Calculated properties

Q: What does r2SCAN+rVV10 give for Na4SrSb2 (R-3m)?
A: The me* is 0.14 mₑ.

Task: estimate the r2SCAN+rVV10 result for Sr2CaIn2As4 (C2/m).
Answer: me* 0.28 mₑ

Task: estimate the r²SCAN result for NaBeH3 (P21/c).
Answer: me* 1.10 mₑ

Q: What does r²SCAN give for ZnSnP2O7 (P-1)?
A: The me* is 0.92 mₑ.

Task: estimate the r2SCAN+rVV10 result for RbScIn2Cl6 (R-3).
Answer: me* 4.60 mₑ

Task: estimate the r²SCAN result for La6CrO12 (R-3).
Answer: me* 16.00 mₑ

Q: What does r2SCAN+rVV10 give for Rb3Y2UTe6 (C2/m)?
A: The me* is 0.48 mₑ.

Q: What does r2SCAN+rVV10 give for AgGeTe3 (Cc)?
A: The me* is 0.61 mₑ.

Q: What does r2SCAN+rVV10 give for vacancy-ordered double perovskite Cs2RhCl6?
A: The me* is 5.00 mₑ.

Task: estimate the r²SCAN result for NaNb6O15F (Amm2).
Answer: me* 1.00 mₑ

Q: What does r²SCAN give for BaAl4As2O12 (I4/m)?
A: The me* is 0.60 mₑ.

Q: What does r²SCAN give for LiH2AsO4 (Pna21)?
A: The me* is 0.60 mₑ.

Q: What does r²SCAN give for Ag2HfS3 (C2/m)?
A: The me* is 1.30 mₑ.

Q: What does r2SCAN+rVV10 give for CdIn2NpCl8 (P2/m)?
A: The me* is 40.00 mₑ.

Task: estimate the r2SCAN+U result for Cu2FeAlO4 (P-3m1).
Answer: me* 2.80 mₑ

Task: estimate the r2SCAN+U+rVV10 result for MnSb2F12 (P-1).
Answer: me* 0.77 mₑ

Q: What does r²SCAN give for CsCa(N3)3·H2O (P-1)?
A: The me* is 2.40 mₑ.

Q: What does r²SCAN give for K2YPuO4 (P2/m)?
A: The me* is 14.00 mₑ.

Task: estimate the r2SCAN+U result for manganocolumbite (MnNb2O6).
Answer: me* 13.00 mₑ

Q: What does r2SCAN+rVV10 give for Na3PmTb2Se6 (C2/m)?
A: The me* is 0.49 mₑ.

Task: estimate the r2SCAN+U+rVV10 result for MnPdO4 (C2/m).
Answer: me* 1.10 mₑ

Task: estimate the r²SCAN result for CaZnSiO4 (Cmcm).
Answer: me* 0.41 mₑ

Task: estimate the r²SCAN result for Na2LiVS4 (Pmn21).
Answer: me* 2.80 mₑ

Q: What does r2SCAN+rVV10 give for Al(NO3)(SeO4)·7H2O (P-1)?
A: The me* is 12.00 mₑ.